First-principles data

orthorhombic As₄Sr₃(010) slab (space group No. 43), 8.9 Å film
functional: SCAN
remark: doubtful: it includes the strain energy of another functional's geometry
E_surf: 0.6 J/m^2

MgPb (space group Pmma)
functional: r²SCAN+rVV10
remark: doubtful: the k-mesh, or the interpolation on it, may be too coarse
mean density of states in a window of roughly ±0.2 eV centred on E_F: 0.370 states/eV per atom